{"compound": "L12 AgPt3", "space_group": "Pm-3m, no. 221", "system": "-4.5% [001] uniaxial strain", "method": "EAM (force field)", "strain energy per atom [meV/atom]": 12.61, "uniaxial stress (+ tensile, − compressive) [GPa]": -5.527}
{"compound": "ZnTe", "system": "-1% (001) biaxial strain", "method": "Stillinger-Weber (force field)", "strain energy per atom [meV/atom]": 1.222, "mean in-plane normal stress in the tension-positive convention [GPa]": -0.694}